Hf-alloyed BaTiO₃ perovskite with 2 Hf on the Ti sublattice per 8 formula units, SQS, no configurational averaging, zero stress, space group: Cm | r2SCAN+rVV10 (remark: not checked against measurements) | mean barium–ligand distance: 2.862 angstrom | smallest nearest-neighbor distance around Ba: 2.768 angstrom | ECN of Ba: 11.9 | maximum Ba displacement from the ideal position: 0.12 angstrom | mean hafnium–ligand distance: 2.073 angstrom | smallest nearest-neighbor distance around Hf: 2.041 angstrom
perovskite SrTiO3 with 1 Ba for Sr in 4 formula units, (001) film at -1% biaxial strain, space group P4mm | r2SCAN+rVV10 (remark: not checked against measurements; for one orientation of the dopants) | mean barium–ligand distance: 2.786 angstrom | smallest nearest-neighbor distance around Ba: 2.748 angstrom | ECN of Ba: 11.9 | maximum Ba displacement from the ideal position: 0.06 angstrom | mean strontium–ligand distance: 2.754 angstrom | smallest nearest-neighbor distance around Sr: 2.686 angstrom
Ruddlesden-Popper Ba2TiO4, stress-free, space group Cmcm | r2SCAN+rVV10 (remark: not checked against measurements; functionals give different space groups) | mean barium–ligand distance: 2.793 angstrom | smallest nearest-neighbor distance around Ba: 2.739 angstrom | ECN of Ba: 8.9 | maximum Ba displacement from the ideal position: 0.04 angstrom | mean titanium–ligand distance: 1.980 angstrom | smallest nearest-neighbor distance around Ti: 1.927 angstrom